First-principles data

rhombohedral MgZn3Te4 (R3m)
functional: AM05
remark: without LO-TO splitting
ω_max(Γ): 281 cm-1

W2S3Te (P3m1)
functional: TASK
computed direct band gap: 1.002 eV

defect chalcopyrite MgGa2Se4
functional: r²SCAN+D3(BJ)
effective mass of electrons: 0.21 m₀

rhombohedral In2GaAlAs4 (R3m)
functional: WC
remark: doubtful: it includes the strain energy of another functional's geometry
ΔH_f: -0.28 eV per atom

monoclinic LiSeAsS (Pm)
functional: rev-vdW-DF2
hole effective mass (harmonic mean over directions): 0.328 m₀
G_Hill: 21.30 GPa
aggregate Young's modulus Y (VRH): 52.81 GPa
Hill-averaged Poisson ratio: 0.240
longitudinal acoustic velocity (polycrystalline average): 4.021 km s⁻¹

trigonal LiSrZnF6 (P312), under biaxial strain of -0.75% in the (0001) plane
functional: WC
electronic DOS in a window of about ±0.2 eV centered on the Fermi energy: 1.050 states/eV per atom
strain energy: 0.413 meV/atom
average in-plane stress (tensile positive): -0.594 GPa

orthorhombic CsCuCdS2 (Cmme), constrained to the CsCuCdSe2 lattice
functional: r2SCAN meta-GGA
computed electronic band gap: 2.12 eV

tetragonal InGaAl2P4 (P-4m2)
functional: SCAN
computed direct band gap: 1.976 eV